Calculated properties

β-ZrF4(100) plus one ZrF4 formula unit, reaction Zr* + F* + SiBr4(g) → ZrBr* + SiFBr3(g) at the added Zr atom (originally bonded to 6 F), 1.54 nm^2 surface supercell
functional: r²SCAN+rVV10
remark: not checked against measurements
reaction energy of the ligand's uptake: -0.28 eV